Formula & Space group & System & Theory & Remark & Result \\
\hline
yttrium and tantalum co-doped tetragonal-phase HfO$_{2}$ (P42/nmc), at 12.5% and 12.5% of cation sites, respectively & - & fully relaxed, single Hf$_{24}$Y$_{4}$Ta$_{4}$O$_{64}$ SQS & r2SCAN+rVV10 & the tetragonal cell is distorted, and is tetragonal only on average & effective coordination number (ECN) of O 3.2; d$_{mean}$(O), bond length 2.130 Å \\
amorphous InGaZnO4 (cooled at 270 K/ps) & - & 24 Ga atoms, defect-free, quenched sample 7 & r²SCAN & not checked against measurements; a learned potential made the glass & mean Ga 1s core-level binding-energy shift in the initial-state approximation for the 18 sites bonded to 4 O, with respect to the mean of all Ga sites 0.01 eV; mean Ga 1s core-level binding-energy shift in the initial-state approximation for the 6 sites bonded to 5 O, with respect to the mean of all Ga sites -0.03 eV \\
Ta & #229 & C$_\text{i}$ diffusion & PBEsol on rescaled r2SCAN geometries & the same calculation in r2SCAN missed its lab check on diffusivities & E$_{m}$ (3D diffusion, without ZPE) 1.56 eV; migration energy E$_{m}$ for three-dimensional diffusion including r2SCAN ZPE 1.52 eV \\
zinc-blende SiGe & F-43m & vacancy of Ge next to a vacancy of Si, an ordered alloy, charge -3, spin 1/2, about C1 symmetry, nucleus: Si with 3 Ge at 2.48 to 2.60 Å and 1 Si at 2.80 Å, 4.29 Å from the atom with the most spin & r2SCAN on HSE06 geometries & sensitive to the k-mesh & N↑ − N↓ in the atom's Voronoi cell -0.004 electrons \\
organosilicate glass (SiCOH) with one methyl group to three Si (modelled as Si30C10O55H30) & - & reaction Si-O + NH3 → Si-NH2 + H-O of one molecule with one Si-O bond, at one 1.62 Å bond picked for a low transition state, with the attacked Si bonded to 4 O, and the leaving O to 2 Si at an angle of 122° to the bond & rev-vdW-DF2 on r2SCAN+rVV10 geometries & the same calculation in r2SCAN+rVV10 missed its lab check on reaction energies; the glass is a bond-switching model & reaction energy relative to the gas-phase molecule and the pristine glass (negative = exothermic) 0.22 eV \\
a 6-atom Ti cluster on monolayer MoS2 & - & lowest heaped or upright form & r2SCAN+rVV10 & - & closest Ti···Ti contact within the cluster 2.51 Å; nearest-neighbor distance to a surface S atom 2.27 Å; cluster charge by Bader (QTAIM) partitioning 4.34 e; total Hirshfeld spin moment of the cluster 4.0 μB; cluster adhesion energy referenced to the unrelaxed gas-phase cluster in its supported shape (positive means bound) 10.25 eV \\
gas-phase reaction Si(nPr)(OMe)3 → SiH(nPr)(OMe)2 + HCHO & - & - & transition-state theory on ωB97M(2)//PBE0-D3(BJ) & not checked against measurements & lg(k∞/s⁻¹) at T = 200 °C -21.8; lg(k∞/s⁻¹) at T = 300 °C -15.7; lg(k∞/s⁻¹) at T = 400 °C -11.5 \\
amorphous Ga2O3 & - & O vacancy (charge +1; the missing O was bonded to 3 Ga; nearest metals Ga at 1.7 Å, Ga at 2.0 Å, Ga at 2.3 Å, Ga at 3.1 Å and Ga at 3.6 Å) & HSE06 on r2SCAN geometries & not checked against measurements; a learned potential made the glass; this form is never the stable one in HSE06 & rms width of the whole ESR spectrum from In, Ga and H hyperfine coupling 79.0 mT; standard deviation of the full EPR spectrum due to In, Ga and H hyperfine splittings excluding the largest-contributing nucleus 10.7 mT; fractional spin participation ratio in a supercell of approximately 180 atoms 0.031 \\
amorphous Si3N4 with 4.3 NH2 and 4.3 NH per nm² & - & reaction RuO4 → RuO4* (in which the surface's Si-N bond parts) at a full inhibitor layer of 1,2,4-triazole (bound by triazole + NH2* → C2H2N3* + NH3; 3.4 per nm²), 1.16 nm² cell, gas at 10 Pa & transition-state theory on HSE06-D3(BJ)//r2SCAN+rVV10 & not checked against measurements; a structure isn't fully relaxed; from a constrained structure, not a true saddle; its edge-sharing tetrahedra may be unusually reactive; one patch of a glass that a learned potential made; the final products' energy is unknown; the slab has a lower form; with estimated vibrations & log10 of the net turnover frequency in s⁻¹ at 150 °C, neglecting competing reactions -26.2; log10 of the net turnover frequency in s⁻¹ at 250 °C, neglecting competing reactions -21.0; log10 of the net turnover frequency in s⁻¹ at 350 °C, neglecting competing reactions -17.5 \\
Br$_{2}$ + GeH$_{2}$(GeH$_{3}$)$_{2}$ reaction yielding HBr + GeHBr(GeH$_{3}$)$_{2}$ in water & - & in pure water, 1 M undissociated molecules, continuum solvation only & r2SCAN-D4/SMD//B3LYP-D4 & checked against only a few measurements & free-energy change ΔG from reactants to products at 25 °C -189.7 kJ mol⁻¹ \\
InMe3 adsorbed on amorphous Si2N2O with 1.7 NH2, 3.4 OH and 3.4 NH per nm² & - & coverage 0.85 per nm², intact & r2SCAN+rVV10 & not checked against measurements; one small patch, and a learned potential made the glass; the surface is metastable, as it has a lower form & E$_{slab}$+ads − E$_{slab}$ − E$_{ads}$,free -1.04 eV \\
an isolated pair of neutral B and N atoms & - & lowest electronic state found, head-on collision, by centre-of-mass energy & scalar-relativistic CCSD(T) & not checked against measurements; less sure, as one determinant describes the pair poorly & r$_{min}$ at 1000 eV 0.189 Å \\
cyclo[C(CH$_{2}$CH$_{3}$)(SiI$_{3}$)CHCHCHCH](ads) → cyclo[C(CH$_{2}$CH$_{3}$)(SiI$_{2}$)CHCHCHCH](ads) + I(ads) on the mixed Ru/Si-terminated (110) surface of CsCl-structured RuSi & - & - & harmonic transition-state theory on RPBE//rev-vdW-DF2 & - & base-10 logarithm of the per-site reverse rate constant in s⁻¹ at 300 °C and unit coverages -4.2; log10 of the reactive sticking probability at 300 °C -11.5 \\
fluorine-passivated wurtzite ZnO(10-10) with 11.9 fluorine atoms per nm² & - & reaction Zn* + 2 F* + Sn(acac)2(g) → Zn vacancy + ZnF(acac)(g) + SnF(acac)(g) at a top Zn atom (originally bonded to 4 F and 1 O), 1.34 nm^2 surface supercell & rev-vdW-DF2//r2SCAN+rVV10 & r2SCAN+rVV10 missed its lab check on which materials etch; the surface is metastable, as it has a lower form & ΔE$_{overall}$ per atom removed 1.57 eV \\
tetragonal PbTiO$_{3}$(001) thin film (space group P4mm) with aluminum (001) top and bottom electrodes shorted together & - & 17 cation planes thick, ending in TiO2, fcc Al strained to fit the film, abrupt single-domain model & TASK on r2SCAN+rVV10 geometries & the same calculation in r2SCAN+rVV10 missed its lab check; sensitive to the k-mesh; carriers spilled into the film in r2SCAN+rVV10, so barriers and fields reflect a pinned band edge, not the interface; includes any change in the interface's bonding & ΔΦ$_{B}$ for electrons (P away from electrode − P toward electrode) 0.14 eV \\
L21 Ni$_{2}$TaAl & - & cell and coordinates from the r²SCAN meta-GGA & r2SCAN+SOC + Boltzmann transport with a constant relaxation time & the same calculation in r2SCAN missed its lab check on Hall coefficients for a constant mean free path; the lattice has imaginary phonons at 295 K in one or more functionals & low-field ordinary Hall constant at 295 K (positive if hole-like) 1.31 ×10⁻¹⁰ m³/C \\
gaseous Ti(SiH3)4 & - & name: tetrakis(silyl)titanium & binary-encounter-Bethe (BEB) theory on Hartree-Fock orbitals with an ωB97M-V threshold & not checked against measurements; Hartree-Fock's electronic state may differ from DFT's & total electron-impact ionization cross section at 70 eV 22.2 Å²; total electron-impact ionization cross section at 100 eV 20.6 Å²; total electron-impact ionization cross section at 200 eV 15.3 Å²; total electron-impact ionization cross section at 500 eV 8.55 Å²; total electron-impact ionization cross section at 1000 eV 5.07 Å² \\
amorphous In-Ga-Zn oxide (In:Ga:Zn = 5:1:3) & - & O atom (bonded to 3 In and 1 Zn; 3.24 Å from the defect) at interstitial H (charge -1; as a hydroxyl; nearest metals In at 2.5 Å, In at 2.6 Å, In at 2.6 Å, In at 2.7 Å and Zn at 3.4 Å) & LAK on r2SCAN geometries & such values missed their lab check; a learned potential made the glass; it may ionize in a larger cell; metals trap two of the electrons, and in HSE06 such forms are almost never as stable as charge +1; includes a lasting rearrangement of the glass & electric quadrupole coupling constant C_Q of the O-17 nucleus -2.29 MHz \\
a free-standing (001) film of 5 cation layers cut from α-PbO2-type (Pbcn) TiO2 & - & indexed on a 4.5 × 5.5 × 4.9 Å cell, bare & r2SCAN+rVV10 & the same calculation in HSE06 missed its lab check; the k-mesh can miss a band edge & IP (bulk VBM, average of both sides) 7.33 eV \\
Ag at the Σ13 (320) symmetric tilt grain boundary about [001] in fcc Cu & - & one impurity atom per 0.69 nm² & PBEsol & only its sign in r2SCAN was checked against measurements & ΔW$_{sep}$ per solute atom (Rice-Wang), solute at the most stable site of either fracture surface, negative for embrittlement -0.13 eV \\
(001)-(2×1) surface of Si, clean away from the reaction site & - & reaction CH2* → CH* + H* (decomposition of an adsorbed fragment; the group's H moves to a surface Si atom that is two bonds from its site) bridging the two atoms of one dimer (Si and Si), periodic surface cell, 2.36 nm² & r2SCAN+rVV10 & - & ZPE contribution to the activation energy -0.18 eV; ZPE contribution to the reaction energy ΔE -0.08 eV \\
amorphous HfO$_{2}$ film surface with an areal OH density of 6.7/nm² & - & reaction O-[C4H12NSi]* + HfI4 → O-HfI3* + [C4H12NSi]I at a full inhibitor layer of bis(dimethylamino)dimethylsilane (bound by SiMe2(NMe2)2 + H* → SiC4H12N* + C2H7N; 1.7 per nm²), less one molecule per cell,, 1.19 nm² supercell, gas pressure 10 Pa & transition-state theory on r2SCAN+rVV10 & not checked against measurements; one patch of a glass that a learned potential made; with estimated vibrations & log10 of the net turnover frequency in s⁻¹ at 150 °C, neglecting competing reactions -5.5; log10 of the net turnover frequency in s⁻¹ at 250 °C, neglecting competing reactions -4.8; log10 of the net turnover frequency in s⁻¹ at 350 °C, neglecting competing reactions -4.4 \\
polar Pca2₁ phase of HfO$_{2}$ with 12.5 cat.% Gd and compensating vacancies on 3.12% of O sites & - & (001) film, biaxial strain ε = -2%, one quasi-random cation arrangement in a Hf$_{28}$Gd$_{4}$O$_{62}$ cell & HSE06 on r2SCAN+rVV10 geometries & not checked against measurements; 4f levels left out & calculated E$_{gap}$ (counting any defect levels) 5.5 eV \\
wurtzite AlN containing 27.1 at.% scandium relative to total cations & - & (0001) film, biaxial strain ε = -1%, one quasi-random cation arrangement in an Al$_{35}$Sc$_{13}$N$_{48}$ cell & LDA & not checked against measurements & c-axis longitudinal acoustic velocity with piezoelectric stiffening 9.21 km s⁻¹ \\
gaseous dmamp & - & name: 1-dimethylamino-2-methyl-2-propoxyl radical & B2GP-PLYP-D3(BJ)//ωB97X-D3(BJ) & not checked against measurements & vertical ionization potential 7.83 eV; adiabatic ionization potential with rearrangement of the cation 4.52 eV; electron affinity (vertical) 1.63 eV; first VDE of the corresponding monoanion 2.15 eV \\
Σ3 (112) symmetric tilt grain boundary about the [1-10] axis in CsCl-type NiAl, with Cu substituting for Ni & - & solute coverage 1.24 atoms/nm² & r²SCAN & - & d$_{min}$(Cu-Ni) 2.47 Å; d$_{min}$(Cu-Al) 2.48 Å; Δδ$_{n}$ (normal expansion, relative to clean GB) 0.00 Å \\
hydroxylated α-Al2O3(0001), with 15.3 bridging OH per nm², after replacing 5.1 OH per nm² by Br & - & 1.37 nm² cell & HSE06//r2SCAN+rVV10 & a rebuilt layer, which a real surface needn't reach & highest occupied energy level in the top half of the slab with respect to vacuum -7.97 eV; conduction band minimum of the slab's upper half relative to vacuum -2.48 eV \\
O vacancy near the amorphous HfO$_{2}$/amorphous InGaZnO$_{4}$ interface & - & 0.0 Å into the amorphous HfO2 from interface 1, total charge +1, reaction: H in the O vacancy → the vacancy + H on a nearby anion & HSE06 & one path at one site in one model; an end point may not be fully relaxed; may include a change elsewhere in the stack; more than one step, with one saddle converged; not checked against measurements & reverse activation energy 1.38 eV \\
a-In–Ga–Zn–O with cation ratio In:Ga:Zn = 3:1:2 & - & O atom (bonded to 2 In and 1 Zn; to 2 In and 2 Zn without the defect; 2.79 Å from the defect) at an O vacancy holding one H (charge -1; as H on metal; the missing O was bonded to 2 In and 2 Zn; nearest metals In at 1.3 Å, In at 1.7 Å, In at 2.8 Å, Zn at 3.8 Å and Ga at 3.8 Å) & r²SCAN & not checked against measurements; a learned potential made the glass; metals trap two of the electrons, and in HSE06 such forms are almost never as stable as charge +1; without the cell's charged background, about 0.2 eV higher per unit of positive charge; with the core hole its sign may differ & O 1s binding energy shift in the initial-state approximation, relative to the O mean in the pristine film -0.67 eV; defect-induced initial-state shift in the O 1s binding energy of the same atom -0.55 eV \\
the gas-phase dissociative electron attachment e⁻ + SbH2(NMe2) → SbH(NMe2) + H⁻ & - & - & ωB97M-V//ωB97X-D3(BJ) & not checked against measurements & thermodynamic threshold (T = 0 K) 1.88 eV \\
C & #227 & point defect Fe$_\text{i}$, neutral defect with 2 unpaired electrons, concentration 1 × 10²⁰ cm⁻³ & HSE06 (partly with r2SCAN force constants) + T-matrix and Boltzmann transport & the same calculation in r2SCAN missed its lab check; leaves out scattering by the defect's spin or reorientation; from a small supercell, whose images affect the defect strongly & κ$_{lat}$ at 300 K with defect-induced IFC changes alone (defect mass set to zero) 560 W m⁻¹ K⁻¹ \\
gaseous GeH4 & - & - & PBE0-D3(BJ) & - & dipole moment 0.00 D; energy of the highest-lying occupied molecular orbital -9.63 eV; calculated HOMO/LUMO gap, ΔE$_{H}$-L 9.37 eV; vibrational zero-point energy 77.8 kJ mol⁻¹; standard entropy S° at 298 K 217 J/(mol K); strongest IR band position (harmonic) 2170 cm⁻¹ \\